DFT results

Calculations on a (10-10)-oriented surface of zirconium titanium nitride (Zr<sub>2</sub>TiN<sub>3</sub>) in No. 164 (8.2 Å thick layer) with SevenNet-l3i5 (machine-learned potential) yield a surface energy of 2.17 J/m2. Calculations on the (10-10) surface of MnSb in P63/mmc (3.4 Å film) with vdW-DF2 (remark: doubtful: it includes the strain energy of another functional's geometry) yield a surface energy of 0.48 J/m2. With PET-OMAD-S (machine-learned potential), we obtain for CuPt-type In<sub>0.5</sub>Al<sub>0.5</sub>P (11-20) (8.1 Å thick layer) a surface energy of 0.80 J/m2. With DFT-PBE, we obtain for ordered Zr<sub>0.5</sub>Ti<sub>0.5</sub>O<sub>2</sub> (001) in No. 88 (7.8 Å thick layer) (remark: doubtful: it includes the strain energy of another functional's geometry) a surface energy of 0.79 J/m2. With DFT-PBEsol, we obtain for a (010)-oriented surface of titanium nickel sulfide (TiNiS<sub>2</sub>) in No. 44 (5.6 Å thick layer) a surface energy of 1.91 J/m2. Calculations on intermetallic LuNiZnIn (110) in No. 216 (9.1 Å thick layer) with PET-OMat-S (machine-learned potential) yield a surface energy of 0.95 J/m2. Calculations on disilver carbonate (001) in No. 11 (9.8 Å thick layer) with DFT-PBE (remark: doubtful: it includes the strain energy of another functional's geometry) yield a surface energy of 0.29 J/m2. Calculations on the (11-20) surface of wurtzite CuCl in P63mc (3.7 Å film) with PBE+D3(BJ) (remark: doubtful: it includes the strain energy of another functional's geometry) yield a surface energy of 0.27 J/m2.